Within r2SCAN, Co interface diffusion at the Rh(111) ∥ β-Si3N4(0001) CSL interface (lattices matched 25:3 by surface cells, in-plane rotation 30°, Si3N4 lattice strained to fit by 2% and 2%) (remark: this method missed its lab check; an idealized interface) is found to have a ΔE_sub of Co relative to the most stable Co state there of 0.00 eV, a relative energy of the substitutional Co–vacancy pair on Rh sites, referenced to the most stable Co state there of 0.78 eV and an energy of the Co interstitial/interstitialcy relative to the lowest-energy Co configuration there of 0.75 eV.